First-principles data

Formula  Functional  Remark  Result
melt-quenched amorphous 55.7ZrO2·30.7HfO2·13.6La2O3  r2SCAN with HSE06's shift  a learned potential made the glass  calculated E_Tauc 5.23 eV; index of refraction at 633 nm 2.148
melt-quenched amorphous 78.1Al2O3·12.4Y2O3·9.5HfO2  r2SCAN with HSE06's shift  a learned potential made the glass  calculated E_Tauc 5.91 eV; index of refraction at 633 nm 1.759
melt-quenched amorphous 42.6Ta2O5·21.3Sc2O3·27.9HfO2·8.2SiO2  r2SCAN with HSE06's shift  a learned potential made the glass  calculated E_Tauc 4.84 eV; index of refraction at 633 nm 2.094
melt-quenched amorphous 61.1TiO2·25.7Al2O3·13.2Ta2O5  r2SCAN with HSE06's shift  a learned potential made the glass  calculated E_Tauc 4.13 eV; index of refraction at 633 nm 2.100
melt-quenched amorphous Si0.63Al0.37O0.965N0.567  r2SCAN with HSE06's shift  a learned potential made the glass  calculated E_Tauc 5.45 eV; index of refraction at 633 nm 1.770
melt-quenched amorphous 86.4SiO2·13.6P2O5  r2SCAN with HSE06's shift  a learned potential made the glass  calculated E_Tauc 8.03 eV; index of refraction at 633 nm 1.485
melt-quenched amorphous 40.8Al2O3·29.6MgO·29.6TiO2  r2SCAN with HSE06's shift  a learned potential made the glass  calculated E_Tauc 4.55 eV; index of refraction at 633 nm 1.823
melt-quenched amorphous 69SiO2·31CaO  r2SCAN with HSE06's shift  a learned potential made the glass  calculated E_Tauc 6.40 eV; index of refraction at 633 nm 1.555
melt-quenched amorphous Si33Te49Se18  r2SCAN with HSE06's shift  a learned potential made the glass; this method failed a lab check: Tauc gap, between like materials  calculated E_Tauc 1.35 eV
melt-quenched amorphous La0.47Hf0.3Al0.23O0.66N0.66  r2SCAN with HSE06's shift  a learned potential made the glass  calculated E_Tauc 3.24 eV; index of refraction at 633 nm 2.306
melt-quenched amorphous 87SiO2·10.2Y2O3·2.8B2O3  r2SCAN with HSE06's shift  a learned potential made the glass  calculated E_Tauc 6.68 eV; index of refraction at 633 nm 1.571
melt-quenched amorphous 50.4Bi2O3·49.6WO3  r2SCAN with HSE06's shift  a learned potential made the glass  calculated E_Tauc 3.49 eV; index of refraction at 633 nm 2.139